Simulation summary

Ca6HfS8 (#225), +3% uniaxial strain along [111]; HSE06; a-axis length 11.37 Å; crystal density 3.053 g/cm^3; nearest-neighbor distance averaged over all atoms 2.714 Å; shortest S–neighbor distance in the first coordination shell 2.574 Å; longest S–X distance (X = first-shell neighbor) 2.872 Å; average strain perpendicular to the loading direction -0.716 %